We ran r²SCAN+rVV10 on VTeSe (P-1) and found that its magnetic moment per atom is 0.00 Bohr magnetons per atom.
When Sc5Co6Al (Cmmm) is calculated with r²SCAN, the magnetic moment per atom is 0.00 Bohr magnetons per atom.
We ran r²SCAN on TiPdCu2Zn (P21/m) and found that its magnetic moment per atom is 0.05 Bohr magnetons per atom.
When Co4Pt (I4/m) is calculated with r²SCAN, the magnetic moment per atom is 1.61 Bohr magnetons per atom.
When MnScInTe3 (P21/m) is calculated with r²SCAN+rVV10, the magnetic moment per atom is 0.00 Bohr magnetons per atom.
When Mg2Pd6Pt (P42/mnm) is calculated with r²SCAN, the magnetic moment per atom is 0.06 Bohr magnetons per atom.
When GaMoSbO6 (P42nm) is calculated with r²SCAN, the magnetic moment per atom is 0.00 Bohr magnetons per atom.
When BaSrCu3AmO6 (P4mm) is calculated with r²SCAN, the magnetic moment per atom is 0.00 Bohr magnetons per atom.
When Co3Ni4Pd (C2/m) is calculated with r²SCAN, the magnetic moment per atom is 1.12 Bohr magnetons per atom.
We ran r²SCAN on Ti3Fe2Zn (P4/mmm) and found that its magnetic moment per atom is 0.05 Bohr magnetons per atom.
We ran r²SCAN on Sc6ZrIn3 (P21/m) and found that its magnetic moment per atom is 0.00 Bohr magnetons per atom.
We ran r²SCAN on HfTiSb (Pnma) and found that its magnetic moment per atom is 0.00 Bohr magnetons per atom.
We ran r²SCAN on MnRh4Ir (Cmmm) and found that its magnetic moment per atom is 0.33 Bohr magnetons per atom.
When La8YIn2 (Immm) is calculated with r²SCAN, the magnetic moment per atom is 0.00 Bohr magnetons per atom.
We ran r²SCAN on Ba2Cr5S10 (P-1) and found that its magnetic moment per atom is 0.00 Bohr magnetons per atom.
When Mn4Co3Pt (Pmmm) is calculated with r²SCAN, the magnetic moment per atom is 2.14 Bohr magnetons per atom.
When K3LaF7 (Cm) is calculated with r²SCAN, the magnetic moment per atom is 0.09 Bohr magnetons per atom.
When Ni5Cu6 (C2/m) is calculated with r²SCAN, the magnetic moment per atom is 0.17 Bohr magnetons per atom.
We ran r²SCAN on MnIr6Ga5 (Immm) and found that its magnetic moment per atom is 0.00 Bohr magnetons per atom.
We ran r²SCAN+rVV10 on CsEu2Cl5 (I4/mcm) and found that its magnetic moment per atom is 1.75 Bohr magnetons per atom.
We ran r²SCAN+rVV10 on Yb(OH)2Cl (Pnma) and found that its magnetic moment per atom is 0.00 Bohr magnetons per atom.
We ran r²SCAN+rVV10 on BaCeAgSe2S (Cmcm) and found that its magnetic moment per atom is 0.00 Bohr magnetons per atom.
We ran r²SCAN on CaPu2Se4 (I-42d) and found that its magnetic moment per atom is 1.43 Bohr magnetons per atom.
When Ba3U2NpO9 (C2/m) is calculated with r²SCAN+U, the magnetic moment per atom is 0.00 Bohr magnetons per atom.
When Ba3CaAm2O9 (P-3m1) is calculated with r²SCAN, the magnetic moment per atom is 0.00 Bohr magnetons per atom.
We ran r²SCAN on Co8RhSe8 (Fm-3m) and found that its magnetic moment per atom is 0.00 Bohr magnetons per atom.
We ran r²SCAN on Ti4PdBi (C2/m) and found that its magnetic moment per atom is 0.11 Bohr magnetons per atom.
When TiNi3Pt4 (I4/mmm) is calculated with r²SCAN, the magnetic moment per atom is 0.36 Bohr magnetons per atom.
We ran r²SCAN+rVV10 on Rb3Ce2AcS6 (C2/m) and found that its magnetic moment per atom is 0.00 Bohr magnetons per atom.
When Mg14ZrBi (Amm2) is calculated with r²SCAN, the magnetic moment per atom is 0.00 Bohr magnetons per atom.
When TiTaSb (I4/mmm) is calculated with r²SCAN, the magnetic moment per atom is 0.00 Bohr magnetons per atom.
We ran r²SCAN+U+rVV10 on KAgCoCl5 (C2/c) and found that its magnetic moment per atom is 0.00 Bohr magnetons per atom.